Computed values

compound & space group & functional & result \\
\hline
tungsten beryllium phosphide (WBeP2) & R3m, No. 160 & r²SCAN & net magnetic moment 0.00 μB per atom \\
sodium tetrathiotantalate (Na3TaS4) & P-421c, No. 114 & the Bethe-Salpeter equation (on r2SCAN's bands) & binding energy of the lowest singlet exciton by the Bethe-Salpeter equation 0.660 eV; height of the first bright exciton above the lowest singlet 84 meV; separation of the lowest singlet from the first that isn't dark 84 meV; total oscillator strength of the first bright exciton 0.24 per nm³; best-polarised oscillator strength of the first bright exciton 0.4 per nm³; height of the lowest singlet exciton above the lowest triplet 125.1 meV \\
lithium tetrahydridogallate (LiGaH4) & I41/a, No. 88 & r²SCAN & net magnetic moment 0.00 μB per atom \\
SbTe & Fm-3m, No. 225 & r2SCAN+rVV10 & formation energy 0.03 eV per atom \\